Calculated properties

HSE gives Sc4RuNi2Zn [R-3m] a density of states within about 0.2 eV of the Fermi energy of 0.453 states/eV per atom.

GAM gives W8Pt [I4/mmm] (at 4 GPa) a density of states within about 0.2 eV of the Fermi energy of 0.745 states/eV per atom.

AM05 gives Fe2ZrSn2 [I4/mmm] a density of states within about 0.2 eV of the Fermi energy of 0.858 states/eV per atom, a near-E_F spin polarization of -50.63 % and a maximum site-projected spin moment of 2.457 Bohr magnetons.

PBEsol+SOC gives Mo2Ag2CuAl3 [P4mm] a density of states within about 0.2 eV of the Fermi energy of 0.527 states/eV per atom.

SCAN gives β-zirconium monosilicide [Cmcm] a density of states within about 0.2 eV of the Fermi energy of 0.253 states/eV per atom and an average electron speed at the Fermi level of 5.054 10⁵ m/s.

r²SCAN gives Ce2CuO4 [I4/mmm] a density of states within about 0.2 eV of the Fermi energy of 0.505 states/eV per atom, a near-E_F spin polarization of 86.16 % and a maximum site-projected spin moment of 0.688 Bohr magnetons.

LDA predicts that PdCuSn4 [P4/mmm] (+0.75% uniaxial strain along [001]) has a density of states within about 0.2 eV of the Fermi energy of 0.366 states/eV per atom.

LDA predicts that TiSnPtSe6 [P3m1] (+2% uniaxial strain along [1-100]) has a density of states within about 0.2 eV of the Fermi energy of 0.243 states/eV per atom, an E(ε) − E(0) of 2.870 meV per atom and a uniaxial normal stress (compression negative) of 2.045 GPa.

LDA predicts that Cs2IrBr5 [P4/mmm] has a density of states within about 0.2 eV of the Fermi energy of 0.758 states/eV per atom.

r2SCAN-L predicts that TiGa2 [Cmmm] has a density of states within about 0.2 eV of the Fermi energy of 0.404 states/eV per atom.

TPSS predicts that dizirconium carbide (Zr2C) [P-3m1] has a density of states within about 0.2 eV of the Fermi energy of 0.704 states/eV per atom and an average electron speed at the Fermi level of 2.900 10⁵ m/s.

MS0 gives Pt2In [P6_3/mmc] (-1% biaxial strain in the (0001) plane) a density of states within about 0.2 eV of the Fermi energy of 0.307 states/eV per atom, an E(ε) − E(0) of 4.932 meV per atom and an avg. in-plane stress (+ = tension) of -4.873 GPa.